titanium-doped ZrO₂ in the polar Pca2_1 phase, Ti on 6.25% of cation sites (epitaxial constraint: polar phase (001), biaxial strain +3%, orientation of lowest energy for this phase, 1 SQS, Zr₃₀Ti₂O₆₄) was studied in r2SCAN+rVV10, where its ECN(Ti) equals 5.4, its mean bond length around Ti equals 1.975 angstrom, its ECN(Zr) equals 6.3, its mean bond length around Zr equals 2.144 angstrom, its ECN(O) equals 3.1 and its mean bond length around O equals 2.130 angstrom.
perovskite SrTiO3 ((110) film at +1% biaxial strain, space group Cc) was studied in r2SCAN+rVV10 (remark: not checked against measurements; its symmetry isn't settled), where its effective co-ordination number of titanium equals 5.8, its max. Ti displacement from ideal site equals 0.10 angstrom and its max. O displacement from ideal site equals 0.12 angstrom.
Within r2SCAN+rVV10, monoclinic (P21/c) Hf₀.₅Zr₀.₅O₂ with Gd on 6.25% and Ti on 3.12% of cation sites and compensating vacancies on 1.56% of O sites (cell and ions relaxed to zero stress, single Zr₁₅Hf₁₄Gd₂TiO₆₃ SQS cell) is found to have an ECN(Ti) of 5.3, a mean bond length around Ti of 1.966 angstrom, an ECN(O) of 3.4 and a mean bond length around O of 2.133 angstrom.
Within r2SCAN+rVV10, Ti-site co-doped Ruddlesden-Popper Sr₄Ti₃O₁₀ (1 Al + 1 Nb per 2-formula-unit cell) (lowest arrangement found, stress-free, space group Cmmm) (remark: not checked against measurements) is found to have an effective co-ordination number of titanium of 6, a max. Ti displacement from ideal site of 0.10 angstrom, a mean bond distance around Al of 1.918 angstrom, a smallest nearest-neighbor distance around Al of 1.907 angstrom, an effective co-ordination number of aluminum of 6 and a max. Al displacement from ideal site of 0.00 angstrom.
perovskite-type CaTiO₃ co-doped on the Ti sublattice with 1 Sc and 1 Nb per 8 formula units (most stable arrangement identified, P1 cell fully relaxed at 0 GPa) was studied in r2SCAN+rVV10 (remark: not checked against measurements), where its effective co-ordination number of titanium equals 5.9, its max. Ti displacement from ideal site equals 0.09 angstrom, its mean bond distance around Nb equals 1.975 angstrom, its smallest nearest-neighbor distance around Nb equals 1.938 angstrom, its effective co-ordination number of niobium equals 6 and its max. Nb displacement from ideal site equals 0.02 angstrom.
rutile TiO2 with 1 Al for Ti and 1 interstitial H in 8 formula units (lowest arrangement found, (101) film clamped to the lattice of MoO2, space group P1) was studied in r2SCAN+rVV10 (remark: not checked against measurements; for one orientation of the dopants), where its effective co-ordination number of titanium equals 5.2, its max. Ti displacement from ideal site equals 0.30 angstrom, its max. O displacement from ideal site equals 0.14 angstrom, its mean bond distance around H equals 0.974 angstrom, its smallest nearest-neighbor distance around H equals 0.974 angstrom and its effective co-ordination number of hydrogen equals 1.
Within r2SCAN+rVV10, titanium-doped Hf₀.₅Zr₀.₅O₂ in the polar Pca2_1 phase, Ti on 6.25% of cation sites ((001)-oriented film at +2% biaxial strain, single Hf₁₅Zr₁₅Ti₂O₆₄ special quasirandom structure) is found to have an ECN(Ti) of 5.4, a mean bond length around Ti of 1.981 angstrom, an ECN(Hf) of 6.5, a mean bond length around Hf of 2.134 angstrom, an ECN(Zr) of 6.6 and a mean bond length around Zr of 2.151 angstrom.
titanium-doped HfO₂ in the polar Pca2_1 phase, Ti on 6.25% of cation sites (epitaxial constraint: polar phase (111), biaxial strain -3%, orientation of lowest energy for this phase, 1 SQS, Hf₃₀Ti₂O₆₄) was studied in r2SCAN+rVV10, where its ECN(Ti) equals 6.3, its mean bond length around Ti equals 2.012 angstrom, its ECN(Hf) equals 6.8, its mean bond length around Hf equals 2.107 angstrom, its ECN(O) equals 3.4 and its mean bond length around O equals 2.098 angstrom.
perovskite CaTiO₃:Sn (4 Sn_Ti per 8 f.u.) (single quasirandom supercell with P1 symmetry at zero stress) was studied in r2SCAN+rVV10 (remark: not checked against measurements), where its effective co-ordination number of titanium equals 5.7, its max. Ti displacement from ideal site equals 0.11 angstrom, its mean bond distance around Sn equals 2.047 angstrom, its smallest nearest-neighbor distance around Sn equals 2.026 angstrom, its effective co-ordination number of tin equals 6 and its max. Sn displacement from ideal site equals 0.02 angstrom.
rutile TiO₂ with 2 Ti replaced by Al and 1 oxygen vacancy in a supercell of 8 formula units (most energetically favorable configuration examined, (101) film with +2% biaxial misfit strain, symmetry P1) was studied in r2SCAN+rVV10 (remark: not checked against measurements), where its effective co-ordination number of titanium equals 5.3, its max. Ti displacement from ideal site equals 0.46 angstrom and its max. O displacement from ideal site equals 0.29 angstrom.
Within r2SCAN+rVV10, perovskite SrTiO₃:C (1 C_Ti per 8 f.u.) (fully relaxed, space group P1) (remark: not checked against measurements) is found to have an effective co-ordination number of titanium of 5.3, a max. Ti displacement from ideal site of 0.18 angstrom, a mean bond distance around C of 1.288 angstrom, a smallest nearest-neighbor distance around C of 1.286 angstrom, an effective co-ordination number of carbon of 3 and a max. C displacement from ideal site of 1.07 angstrom.
Within r2SCAN+rVV10, the 4-formula-unit perovskite SrTiO₃ cell containing 1 Ti in place of Sr and 1 vacant Sr site (most stable arrangement identified, P1 cell fully relaxed at 0 GPa) (remark: not checked against measurements) is found to have an effective co-ordination number of titanium of 4.7, a max. Ti displacement from ideal site of 1.43 angstrom and a max. O displacement from ideal site of 1.11 angstrom.
Within r2SCAN+rVV10, Sr₄Ti₃O₁₀ (Ruddlesden-Popper) ((001) film clamped to the lattice of SrVO3, space group Cmce) (remark: not checked against measurements) is found to have an effective co-ordination number of titanium of 5.9, a max. Ti displacement from ideal site of 0.04 angstrom and a max. O displacement from ideal site of 0.24 angstrom.
Within r2SCAN+rVV10, rutile-structured TiO₂ with 1 aluminum substituted for titanium and 1 interstitially incorporated hydrogen per 8 formula units (most energetically favorable configuration examined, (001) film with +2% biaxial misfit strain, symmetry P1) (remark: not checked against measurements) is found to have an effective co-ordination number of titanium of 5.6, a max. Ti displacement from ideal site of 0.25 angstrom, a max. O displacement from ideal site of 0.20 angstrom, a mean bond distance around H of 0.977 angstrom, a smallest nearest-neighbor distance around H of 0.977 angstrom and an effective co-ordination number of hydrogen of 1.
Within r2SCAN+rVV10, perovskite-phase SrTiO₃ ((110) film clamped to the lattice of CaRuO3, space group Imm2) (remark: not checked against measurements) is found to have an effective co-ordination number of titanium of 6, a max. Ti displacement from ideal site of 0.02 angstrom and a max. O displacement from ideal site of 0.21 angstrom.
Within r2SCAN+rVV10, rutile TiO2 with 2 Al for Ti and 1 O vacancy in 8 formula units (lowest arrangement found, (101) film strained 50% of the way to the lattice of SnO2, space group P1) (remark: not checked against measurements) is found to have an effective co-ordination number of titanium of 5.2, a max. Ti displacement from ideal site of 0.46 angstrom and a max. O displacement from ideal site of 0.29 angstrom.
Within r2SCAN+rVV10, rutile TiO2 with 2 Al for Ti and 1 O vacancy in 16 formula units (lowest arrangement found, (100) film at +1% biaxial strain, space group P1) (remark: not checked against measurements; the rutile cell can't hold a distortion that may lower it) is found to have an effective co-ordination number of titanium of 5.6, a max. Ti displacement from ideal site of 0.39 angstrom and a max. O displacement from ideal site of 0.18 angstrom.
a coherent periodic TiO₂/ZrO₂ multilayer in the anatase structure with (001)-oriented layers (space group C2, fully relaxed cell, 1/1 cation-plane repeat) was studied in r2SCAN+rVV10 (remark: not checked against measurements), where its effective co-ordination number of titanium equals 5.5, its max. Ti displacement from ideal site equals 0.16 angstrom and its max. O displacement from ideal site equals 0.14 angstrom.
Within r2SCAN+rVV10, the nonpolar orthorhombic Pbcn polymorph of HfO₂ at an Ti cation fraction of 18.8% (cell and ions relaxed to zero stress, single Hf₂₆Ti₆O₆₄ SQS cell) is found to have an ECN(Ti) of 5.5, a mean bond length around Ti of 1.963 angstrom, an ECN(Hf) of 5.8, a mean bond length around Hf of 2.075 angstrom, an ECN(O) of 2.8 and a mean bond length around O of 2.050 angstrom.
Within r2SCAN+rVV10, Sr₄Ti₃O₁₀ (Ruddlesden-Popper) ((001) film coherently strained to SrRuO₃, space group I4/mmm) (remark: not checked against measurements) is found to have an effective co-ordination number of titanium of 6, a max. Ti displacement from ideal site of 0.05 angstrom and a max. O displacement from ideal site of 0.06 angstrom.
Within r2SCAN+rVV10, Ti-doped monoclinic HfO₂ (P21/c) with 25% of cation sites substituted (cell and ions relaxed to zero stress, single Hf₂₄Ti₈O₆₄ SQS cell) is found to have an ECN(Ti) of 6.0, a mean bond length around Ti of 2.007 angstrom, an ECN(Hf) of 6.7, a mean bond length around Hf of 2.116 angstrom, an ECN(O) of 3.3 and a mean bond length around O of 2.089 angstrom.
perovskite SrTiO3 with 5 Zr for Ti in 8 formula units (one quasi-random cell, stress-free, space group P1) was studied in r2SCAN+rVV10 (remark: not checked against measurements), where its effective co-ordination number of titanium equals 5.5, its max. Ti displacement from ideal site equals 0.16 angstrom, its mean bond distance around Zr equals 2.083 angstrom, its smallest nearest-neighbor distance around Zr equals 2.044 angstrom, its effective co-ordination number of zirconium equals 6 and its max. Zr displacement from ideal site equals 0.03 angstrom.
Ti-doped monoclinic HfO₂ (P21/c) with 12.5% of cation sites substituted (epitaxial constraint: polar phase (111), biaxial strain 0%, orientation of lowest energy for this phase, 1 SQS, Hf₂₈Ti₄O₆₄) was studied in r2SCAN+rVV10 (remark: the monoclinic phase is strongly distorted), where its ECN(Ti) equals 5.4, its mean bond length around Ti equals 1.968 angstrom, its ECN(Hf) equals 6.2, its mean bond length around Hf equals 2.107 angstrom, its ECN(O) equals 3.1 and its mean bond length around O equals 2.089 angstrom.
Within r2SCAN+rVV10, Ba₂TiO₄ (Ruddlesden-Popper) (I4/mmm phase, (001) film, biaxial strain of -2%) (remark: not checked against measurements) is found to have an effective co-ordination number of titanium of 6, a max. Ti displacement from ideal site of 0.00 angstrom and a max. O displacement from ideal site of 0.09 angstrom.
Within r2SCAN+rVV10, perovskite-phase PbTiO₃ (P4mm phase, no external stress) (remark: not checked against measurements; functionals give different forms of the perovskite cell) is found to have an effective co-ordination number of titanium of 4.7, a max. Ti displacement from ideal site of 0.35 angstrom and a max. O displacement from ideal site of 0.01 angstrom.
Within r2SCAN+rVV10, perovskite BaTiO3 with 5 Zr for Ti in 8 formula units (one quasi-random cell, stress-free, space group Amm2) (remark: not checked against measurements; functionals give different space groups) is found to have an effective co-ordination number of titanium of 4.9, a max. Ti displacement from ideal site of 0.20 angstrom, a mean bond distance around Zr of 2.089 angstrom, a smallest nearest-neighbor distance around Zr of 2.035 angstrom, an effective co-ordination number of zirconium of 5.9 and a max. Zr displacement from ideal site of 0.05 angstrom.